Calculated properties

Formula  Case  Method  Remark  Result
metal-ferroelectric-metal stack of (111)-oriented Pca2_1 HfO2 and Ag(111) electrodes at zero bias  6 cation planes thick, fcc Ag strained to fit the film, abrupt single-domain model, polarization counted from cubic fluorite  r2SCAN+rVV10  not checked against measurements  lowest eigenvalue of the in-plane strain tensor of the electrode matched to the film (tension positive) -7.0 %; upper principal value of the electrode's lattice-mismatch strain when fitted to the film (positive if stretched) -4.6 %
aminated monoclinic HfO2(001), with 3.8 bridging NH2 and 3.8 bridging OH per nm²  C atom (in CHO2; bonded to H and 2 O) of reacted HCOOH (split into CHO2 (on Hf) and H (on N)), coverage 0.95 per nm²  r2SCAN ΔSCF on r2SCAN+rVV10 geometries  not checked against measurements; the surface is metastable, as it has a lower form; other products may be lower; less sure, as electrons probably drifted into a level that the hole pulls down  C 1s XPS chemical shift with respect to C bound to H and 2 O in gas-phase HCOOH -2.18 eV; final-state (screening) contribution to the C 1s binding-energy shift relative to C bonded to H and 2 O in gaseous HCOOH -2.39 eV
NH2O⁻-mediated Ge–Si bond scission in the SiGe model cluster GeH(SiH3)(OH)-SiH3 in water  3 further explicit waters, etchant at 1 mol/L, direct path with no adduct  ωB97M-V/C-PCM//B3LYP-D4  this method missed its lab check  Gibbs free energy of the reactant complex relative to the separated reactants at 25 °C -4.8 kJ mol⁻¹; relative Gibbs energy ΔG of the intermediate (bond cleaved, incoming group bound to the central atom, 25 °C, separated reactants as zero) 60.9 kJ mol⁻¹; ΔG of TS2 vs. separated reactants (H transfer, 25 °C) 73.2 kJ mol⁻¹; Gibbs free energy of the product complex relative to the separated reactants at 25 °C -8.7 kJ mol⁻¹
reaction Al(C2H5)3* → Al(C2H5)2* + C2H5* on Al-terminated γ-TiAl(110) precovered with 17.5 F per nm²  1.37 nm² cell  harmonic transition-state theory on optB88-vdW//rev-vdW-DF2  the same calculation in rev-vdW-DF2 missed its lab check on clean surfaces' barriers; the surface itself rearranges; the layer has a lower arrangement that the search missed; the barrier may be too high, as the path starts above the reactants' lowest state; the search may have missed a lower arrangement of the layer; may include a further rebuilding of the surface; may be too fast, as any rise to the separated fragments isn't counted  log₁₀ of the forward rate constant k_f (s⁻¹) at 200 °C 2.5; log₁₀ of the forward rate constant k_f (s⁻¹) at 300 °C 4.2; log₁₀ of the forward rate constant k_f (s⁻¹) at 400 °C 5.4
chlorine substituting for oxygen in amorphous gallium zinc oxide with Ga:Zn = 1:2  mean over sites, Fermi level at the conduction band minimum, against ½Cl2 and ½O2  HSE06 (relaxed in HSE06)  a learned potential made the glass; not checked against measurements; some of its traps are shallow in r2SCAN, and may ionise in a larger cell  defect formation energy E^f[X^q] for q = -1 2.65 eV
amorphous oxide of In and Zn in the atomic ratio 2:1  Zn atom (bonded to 4 O; 3.16 Å from the defect) at an O vacancy (charge +2; the missing O was bonded to 3 In and 1 Zn; nearest metals In at 2.0 Å, Zn at 2.4 Å, In at 2.5 Å, In at 2.6 Å and Zn at 3.2 Å)  r²SCAN  such values missed their lab check; a learned potential made the glass  ⁶⁷Zn quadrupole coupling constant (C_Q) 20.2 MHz; quadrupolar asymmetry parameter η_Q 0.14
clean m-WO3(001)  etch step Br2(g) → Br (on 1 O) + Br (on 1 W) (Br2 breaking its Br-Br bond), 1.08 nm² cell  rev-vdW-DF2//r2SCAN+rVV10  not checked against measurements  E_ads before reaction (negative = bound) -0.47 eV; energy of reaction, separated reactants to product 0.78 eV
protonolysis reaction In(CH3)3 + CH3CH(CH3)OH → In(CH3CH(CH3)O)(CH3)2 + CH4 in the gas phase  -  transition-state theory with Eckart tunneling on PBE0-D3(BJ)//ωB97X-D3(BJ)  the same calculation in ωB97M-V missed its lab check on rates  log₁₀ of the rate coefficient in cm³ molecule⁻¹ s⁻¹ at 100 °C in the high-pressure limit -18.8; log₁₀ of the rate coefficient in cm³ molecule⁻¹ s⁻¹ at 200 °C in the high-pressure limit -18.2; log₁₀ of the rate coefficient in cm³ molecule⁻¹ s⁻¹ at 300 °C in the high-pressure limit -17.8; log₁₀ of the rate coefficient in cm³ molecule⁻¹ s⁻¹ at 400 °C in the high-pressure limit -17.4
aqueous cleavage of the Si-P bond of Si(OH)3-PH2 (a cluster model of phosphorus-doped silicon) by HF  3 further explicit waters, etchant at 1 mol/L, an alternative to the lowest path found, direct path with no adduct  LC-ωPBE-D3(BJ)/SMD//B3LYP-D4  this method missed its lab check  Gibbs free energy of activation ΔG‡ at 25 °C for the greatest climb from the reactants or any previously reached minimum 65.6 kJ mol⁻¹
the product complex of the gas-phase ligand exchange Ir(CH2CHCHCH2)Cp + Al(CH3)3 → Ir(CH2CHCHCH2)(CH3) + Al(CH3)2Cp  singlet  PBE0-D3(BJ)//ωB97X-D3(BJ)  not checked against measurements  relative enthalpy ΔH at 298 K (isolated reactants taken as zero) 16.6 kJ mol⁻¹
pristine Mo(110)  band of the Si-Cl stretch of Cl bonded to Si (mixed with the symmetric Mo-Si stretch of Si bonded to Cl and three Mo; one mode per cell) at the reacting site before the step SiH2Cl* → SiH2* + Cl* (earlier: SiH2Cl2 dissociates at its bond to Cl), 1.1 nm² cell  rev-vdW-DF2  such values missed their lab check in r2SCAN+rVV10  wave number (harmonic) 562 cm^-1
InN  Ba_{In} center, with chemical potentials relative to the elements of -2.6 eV for Ba and 0 eV for In  r2SCAN with HSE06 band edges  an unsure finite-size correction; not converged with the cell's size; the defect may not keep this charge in a larger cell; not checked against measurements  defect formation energy ΔH_D,q (q = +1, E_F = E_V) 4.80 eV